DFT results

hydroxylated cubic bixbyite In2O3(111) (3.4 bridging OH/nm²), surface O atom (bonded to 3 In, and to Ga of the adsorbate; 0.4 Å below the adsorbate-free surface's top heavy atom) beside the adsorbed product of the step O-GaEt2* + H2O → O-GaEt(OH)* + C2H6 (earlier: GaEt3 binds at O-H and loses Et as C2H6), coverage 0.56 per nm² | r2SCAN ΔSCF on r2SCAN+rVV10 geometries (remark: its lab check passed, but had no case like this; the product may have lower forms) | EB(O 1s) (adsorbate-free surface E_vac = 0, calibrated to one experimental line) 534.36 eV | XPS chemical shift of O 1s from the substrate component 0.49 eV | initial-state component of the O 1s binding energy shift with respect to the substrate line 0.21 eV | core-hole screening contribution to the O 1s BE shift relative to the substrate signal 0.28 eV